Within DFT-HSE06, tin monoxide (P2₁2₁2₁) is found to have a computed band gap of 1.4 eV. As measured, SnO (P4/nmm) has a band gap of 0.7 eV (indirect, approximate).
A free-standing 2D crystal of ZrSnS₃Se (Pmn2₁) (thickness of 2 layers) was studied in HSE06+D3, where its computed band gap equals 0.9 eV.
A (100)-oriented surface of CaCu₂O₃ (calcium copper oxide) (Pmmn) (8.1 Å thick) was studied in DFT-HSE06, where its computed band gap equals 0.9 eV.
The (001) surface of Sr2ZnO3 (C2/c) (17.7 Å film) was studied in HSE12s, where its computed band gap equals 3.8 eV.
A (100)-oriented surface of Pd₆ZnSi (palladium zinc silicide) (I4/mmm) (10.1 Å thick) was studied in DFT-HSE06, where its computed band gap equals 0.0 eV.
calcium perrhenate (C2/m) was studied in r²SCAN+D3(BJ), where its computed band gap equals 4.4 eV.
A (100)-oriented surface of Sr-Rh-Ni-Ga compound SrRhNiGa₂ (I4̄m2) (4.1 Å thick) was studied in DFT-HSE06, where its computed band gap equals 0.0 eV.
Within DFT-HSE06, a (110)-oriented surface of Ti-Au-Cu-In compound TiAuCuIn (F4̄3m) (9.0 Å thick) is found to have a computed band gap of 0.0 eV.